First-principles data

cubic Sr<sub>2</sub>FeRuO<sub>6</sub> in Fm-3m by HISS → mean atomic volume 11.9 Å3/atom